First-principles data

PBEsol gives CoNi2 (Cmcm, orthorhombic) an average phonon-limited current spin polarization of 89 %, a max. current spin polarization P_max over all directions (e–ph scattering only) of 97 %, a magnitude of the mean phonon-limited current spin polarization of 89 % and a phonon contribution to the resistivity at T = 300 K along the best-conducting axis of 2.03 micro-ohm cm. PBEsol gives VMnCo4Ge2 (R-3m) an average phonon-limited current spin polarization of 100 %, a max. current spin polarization P_max over all directions (e–ph scattering only) of 100 %, a magnitude of the mean phonon-limited current spin polarization of 100 % and a phonon contribution to the resistivity at T = 300 K along the best-conducting axis of 93.89 micro-ohm cm.